Formula; Case; Method; Remark; Isotropic HFCC for lanthanum-139 [MHz]; Anisotropic ¹³⁹La hyperfine coupling constant b (A∥ = a + 2b) [MHz]
A-type lanthanum oxide; (N(O) + F(O)) complex, charge -1, spin 1/2, on the O site with 6 La at a mean 2.73 Å and the O site with 4 La at a mean 2.39 Å, about Cs symmetry, nucleus: La with 7 O at 2.36 to 2.90 Å, with the most spin, mean of 2 alike; DD-PBE0 on HSE06 geometries; "hardly checked against measurements for such a metal; this charge is never the stable one; the defect's images may have set the spin's place; the orbital term is left out, and may be large; the isotropic part lacks core polarization"; 1.42; 6.24